Simulation summary

crystal	system	functional	remark	result
Si_2Ge≡Ge• dangling bond with added O, near the SiO₂/relaxed Si₀.₅Ge₀.₅(001) interface	0.9 Å into the Si0.5Ge0.5 from interface 1	HISS	one site in one model; the site was built around H, so may be tight; a lower structure may be missing; the passivant also bonds to other atoms; its rebonding leaves an atom further out short of a bond; not checked against measurements	binding energy (positive if bound) relative to a free O atom (charge +1 before and after) 6.60 eV; binding energy (positive if bound) relative to a free O atom (charge 0 before and after) 6.13 eV; binding energy (positive if bound) relative to a free O atom (charge -1 before and after) 5.65 eV; binding energy (positive if bound) relative to a free O atom (Fermi level at the VBM of Si0.5Ge0.5) 6.28 eV; binding energy (positive if bound) relative to a free O atom (Fermi level at mid-gap of Si0.5Ge0.5) 6.13 eV; binding energy (positive if bound) relative to a free O atom (Fermi level at the CBM of Si0.5Ge0.5) 5.65 eV
dissociation of adsorbed Si₂H₆ into 2 adsorbed SiH₃ on Rh(211) at a Cl precoverage of 5.6 nm⁻²	1.07 nm² cell	harmonic transition-state theory on r2SCAN+rVV10//rev-vdW-DF2	the same calculation in rev-vdW-DF2 missed its lab check on clean surfaces' barriers; the path may rise further; any barrier to entering the layer is left out; only an estimate, as no saddle converged; the slab's lower magnetic state isn't used	log10 of the reaction probability per collision from the gas (300 °C, if the layer doesn't block it) -0.3
the aqueous cleavage of the Si-N bond of Si(NH2)2(OH)-NHSiH3 (a cluster model of silicon nitride) by OH⁻	2 further explicit waters, etchant at 1 mol/L, associative path	DLPNO-CCSD(T)/CBS//B3LYP-D4 plus ωB97M-V/SMD solvation	this method missed its lab check; ωB97M-V's Si-N barriers are far below those from measured etch rates	Gibbs energy barrier at 25 °C (largest rise from the reactants or any minimum reached first) 66.4 kJ/mol; log10 of the Eyring rate per bond in s⁻¹ (25 °C, 1 mol/L of etchant) 1.2
interstitial H near the interface of HfO2/SiO2 on Si(001) (model 2)	0.6 Å into the Si from interface 4, the lower (001) face of Si against SiO2, bonded to 1 O at charge +1, bonded to 1 Hf + 1 Si at charge -1	HISS	one site in one model; a metastable level in HSE06; its depth differs with its charge; the same calculation in HSE06 missed its lab check	transition level above valence band of Si (0/-1) 0.40 eV